First-principles data

[AM05] CoFeB2 [I-4m2]: density of states within about 0.2 eV of the Fermi level = 0.576 states/eV per atom, spin polarisation near the Fermi level = -44.36 %, largest spin moment on one atom = 1.463 μB
[PW91] GeSiCSn [Pmm2]: density of states within about 0.2 eV of the Fermi level = 0.295 states/eV per atom, mean Fermi velocity = 7.950 10⁵ m/s